At the r2SCAN+D3(BJ) level, YAl3Hf2N4 (space group Cm) (remark: doubtful: two programs disagree under rVV10) shows an energy of mixing from Al2HfN2 and Y2HfN2 in the R-3m structure of 72.69 meV/atom.